DFT results

Formula  Symmetry  Functional  Atomic volume [A^3/atom]
Sc₃PtC  Pm-3m, cubic  DFT (r2SCAN)  17.4
TlYCu₂F₈  I422, tetragonal  r2SCAN+U  14.4
Li₂NbBr₆  R-3, rhombohedral  r2SCAN+rVV10  25.8
Cs5KBi2  P-6m2  r2SCAN+rVV10  54.2